We ran DFT-HSE06 on the magnesium molybdenum oxide Mg4Mo2O9 in P-3c1, trigonal and found that its optical dielectric constant is 4.52, its min ω_opt(Γ) is 75 cm^-1 and its top of the phonon spectrum at Γ with the LO–TO correction applied is 802 cm^-1.
When the zirconium titanium nitride ZrTiN2 in P4/mmm, tetragonal is calculated with DFT-r2SCAN, the electrical resistivity of a square nanowire 8 nm wide at 300 K (r2SCAN, with any SOC correction) is 26.9 μΩ cm, the r2SCAN Drude scattering time τ of electrons at 300 K, including any SOC correction is 3.2 fs, the phonon contribution to the resistivity at 77 K from Ziman's formula with the r2SCAN functional and any spin-orbit coupling (SOC) correction is 3.18 μΩ cm, the Drude plasma frequency from r2SCAN, SOC-corrected where applicable is 7.74 eV, the relative increase in electron-phonon resistivity with temperature at 300 K in r²SCAN (spin-orbit correction included, if any) is 0.394 % per K and the electrical resistivity anisotropy ratio (max/min) is 1.22.
We ran AMSET without the carriers' screening of phonons (r²SCAN's bands fitted to HSE06's, with spin-orbit coupling) on Li2GeSe3 in Cmc21 and found that its Fröhlich scattering fraction for electrons in the impurity-free crystal at 600 K is 92 %, its AMSET peak σS² along the most favourable axis divided by σS² along the least favourable axis at equal n-type doping and 600 K is 2.5, its n-type PF_max at 600 K (AMSET, best axis) is 8.6 μW/(cm K²), its electrical conductivity σ calculated with AMSET for 10¹⁹ cm⁻³ electron doping at 600 K is 12 S/cm and its electron mobility at n = 10¹⁹ cm⁻³ and 600 K (AMSET) is 7 cm²/(V s).
We ran HSE06, with a core hole on the sodium cerium oxide Na2CeO3 in C2/c, monoclinic and found that its HSE06 site-to-site O 1s BE range (max − min) is 0.04 eV.
We ran DFT-r2SCAN on AcPtAl3 intermetallic in I4mm, tetragonal and found that its bulk modulus B is 93 GPa.
When the copper sulfide Cu5S4 in I-42m, tetragonal is calculated with r²SCAN+rVV10, the energy width ΔE of the transparent range above the lowest plasmon resonance is 0.26 eV, the spectral width of the hyperbolic region is 0.00 eV, the C*_ab is 58, the L* value is 49, the CIELAB a* is 58 and the CIE 1976 colour parameter b* is -1.
We ran r²SCAN+U on the (22-1) surface of CaMnSi2O6 in C2/c and found that its surface energy is 1.09 J m-2.
When the strontium palladium phosphide Sr3PdP4 in Immm, orthorhombic is calculated with DFT-r2SCAN, the D_calc is 4.16 g/cm3, the E_hull (compound itself excluded from the hull) is 37 meV atom⁻¹ and the N(E_F) is 0.19 per eV per atom.
We ran DFT-PBEsol on the (0001) facet of hafnium oxide Hf3O in R-3c, rhombohedral and found that its electron work function is 4.28 eV.
We ran r²SCAN+rVV10, from the Fermi surface on Ag4Au3Ga intermetallic in I4/mmm, tetragonal and found that its average plasma frequency ω_p is 6.86 eV.
We ran DFT-r2SCAN on Zr2CuGeSi3 in Cmcm, orthorhombic and found that its spectral width of the hyperbolic region is 0.00 eV, its C*_ab is 2, its L* value is 78, its CIELAB a* is -1, its CIE 1976 colour parameter b* is 1 and its lowest plasma energy ħω_p over all polarisations is 2.17 eV.
We ran Boltzmann equation in PBEsol on the barium chromium tantalum oxide Ba2CrTaO6 in P63/mmc, hexagonal (temperature: 300) and found that its mean relative phonon linewidth at 300 K (BTE, PBEsol) is 1.39 % and its relative contribution of phonon coherences to the lattice thermal conductivity at 300 K (BTE, PBEsol) is 8.93 %.
We ran DFT-r2SCAN on the (112) surface of NbPd6Au in P4/mmm and found that its electron work function is 4.94 eV.
We ran r²SCAN+rVV10 on a Te2Se3Br(01-1) slab in P-1, triclinic and found that its IP is 6.04 eV.
We ran r²SCAN+rVV10 on the cesium vanadium oxide CsV3O8 in P21/m, monoclinic and found that its bulk modulus B is 39 GPa.
When the (110) surface of Mn2FeGe in F-43m is calculated with DFT-r2SCAN, the electron work function is 4.45 eV.
We ran r²SCAN with the gap of HSE06, with independent particles on K2NiF4-type Ba2ZrO4 and found that its film extinction coefficient at 193 nm is 0.65 and its real part of the film's complex refractive index at 193 nm is 2.77.
We ran r²SCAN+rVV10 on the gallium aluminum antimonide GaAl4Sb5 in R3m, rhombohedral (temperature: 300) and found that its phonon thermal conductivity along the c axis at 300 K from r2SCAN Boltzmann transport calculations is 29.06 W/(m·K).
When Ga2Si2O7 in P21/c, monoclinic is calculated with r²SCAN+rVV10, the cell volume per atom is 10.8 Å³/atom.
We ran DFT-r2SCAN on Sr3In4Al2 in Cm and found that its bulk modulus B is 42 GPa.
We ran r²SCAN+rVV10 on Cu2MgSiTe4 in I-42m and found that its maximum acousto-optic figure of merit M_2 for longitudinal waves is 45.00 10⁻¹⁵ s³/kg, its maximum Brillouin figure of merit n⁷p²/(ρv) is 91.9 10⁻⁹ m² s/kg, its mean refractive index change per unit pressure is -7.68 10⁻³ per GPa and its maximum stress-optic coefficient is 57.3 per TPa.
We ran r²SCAN+rVV10 on Cu2Ga2Te3S in Fmm2, orthorhombic and found that its D_calc is 5.76 g/cm3, its E_hull (compound itself excluded from the hull) is 38 meV atom⁻¹ and its E_coh per atom is 3.48 eV per atom.
When HgCd3Te4 in P-43m is calculated with r²SCAN+rVV10, the largest principal value of the r2SCAN BTE lattice thermal conductivity tensor at 300 K is 1.24 W/(m·K).
When T2-Mo5SiB2 is calculated with DFT-r2SCAN, the middle principal plasma frequency normalised by the highest is 0.90, the flat-surface solar absorptance is 33 %, the luminous transmittance in daylight (10 nm film) is 28 %, the localized surface plasmon resonance quality factor −ε_1/ε_2 at 350 nm is 0.00, the reflectivity R(λ = 350 nm) is 49 % and the difference in reflectivity between polarization directions at a wavelength of 350 nm is 2 points.